Calculated properties

[r²SCAN ΔSCF on r²SCAN+rVV10 geometries] (2×2) phase of fcc-site O on Ir(111) at 1/4 ML coverage, surface Ir atom (bonded to 9 Ir, and to Cl of the adsorbate; 1.2 Å below the adsorbate-free surface's top heavy atom; one of 2 alike) beside reacted PCl3 (split into Cl2P (on Ir and O) and Cl (on Ir)), coverage 0.98 per nm² (remark: its lab check passed, but had no case like this; other products may be lower): Ir 4f7/2 XPS peak position on a Fermi-referenced binding-energy scale calibrated with one measured line = 60.44 eV, Ir 4f7/2 chemical shift referenced to the substrate's own Ir 4f7/2 line = -0.37 eV, initial-state term of ΔE_B(Ir 4f7/2) relative to the substrate line = -0.41 eV, final-state component of the Ir 4f7/2 CLS (referenced to the substrate line) = 0.04 eV
[LAK on r²SCAN geometries] amorphous In-Ga-Zn-O (In:Ga:Zn = 5:1:6), O atom (bonded to 4 In; 3.00 Å from the defect) at an O vacancy holding one H (charge +1; as H on metal; the missing O was bonded to 3 In; nearest metals In at 2.1 Å, In at 2.3 Å, In at 2.6 Å, In at 2.9 Å and In at 3.3 Å) (remark: such values missed their lab check; a learned potential made the glass): C_Q (e²qQ/h) of ¹⁷O = -1.46 MHz
[HSE06-D3//r²SCAN+rVV10] Ta(NtBu)(NEt2)3 adsorbed on amorphous InGaZnO4 with 6.9 OH per nm², coverage 0.43 per nm², intact (remark: not checked against measurements; one small patch, and a learned potential made the glass; the surface is metastable, as it has a lower form; a bond of the surface opens): E_ads (negative for stable adsorption) = -1.57 eV
[r2SCAN] a-InGaO (In:Ga = 1:2), Ga atom (bonded to 5 O; 3.93 Å from the defect) at interstitial H (charge +1; as a hydroxyl; nearest metals Ga at 2.5 Å, Ga at 2.6 Å, In at 2.7 Å, Ga at 2.7 Å and In at 2.9 Å) (remark: not checked against measurements; a learned potential made the glass; includes a lasting rearrangement of the glass; without the cell's charged background, about 0.2 eV higher per unit of positive charge; with the core hole its sign may differ): Ga 1s BE shift (initial state only) vs. mean Ga BE of the defect-free film = 0.21 eV, defect-induced initial-state shift in the Ga 1s binding energy of the same atom = 0.16 eV
[LDA] (Sc + Ta)-doped rutile TiO2 (8-f.u. cell, Ti sites substituted with 1 Sc and 1 Ta), lowest arrangement found, stress-free, space group Cm, the ideal rutile cell's axes a ≤ b, single domain at 0 K and fixed strain (remark: the same calculation in r2SCAN+rVV10 missed its lab check; functionals give different space groups; the cell is polar, so this may be a frozen ferroelectric's response; undoped rutile TiO2 comes out much too soft): lowest principal static dielectric constant = 117, intermediate principal static dielectric constant = 160, largest eigenvalue of the static dielectric tensor = 265
[harmonic transition-state theory on rev-vdW-DF2] Al(CH3)2I* → Al(CH3)I* + CH3* on Mo(111) (remark: this method missed its lab check on barriers): base-10 logarithm of the forward reaction rate constant in s⁻¹ at 200 °C = 7.6, base-10 logarithm of the forward reaction rate constant in s⁻¹ at 300 °C = 8.4, base-10 logarithm of the forward reaction rate constant in s⁻¹ at 400 °C = 9.0, log10 of the reverse rate coefficient in s⁻¹ per surface site at 300 °C, for unit coverages of the reacting species = 8.6, log10 of the reaction probability per gas-surface collision at 300 °C = 0.0
[r²SCAN-D4//ωB97X-D3(BJ)] homogeneous gas reaction in which CuCl oxidatively adds H2 to afford CuH2Cl (remark: the same calculation in ωB97M-V missed its lab check on activation energies): enthalpy of activation at 298 K (triplet pathway, from separated reactants) = 251.2 kJ mol⁻¹
[r2SCAN] manganese at the Σ9 (114)[1-10] symmetric tilt grain boundary in fcc copper, substituting for Cu 0.6 Å from the boundary plane, one solute atom per 1.08 nm² (remark: this method missed its lab check): segregation energy relative to a substitutional site in bulk Cu (negative = favorable segregation) = 0.07 eV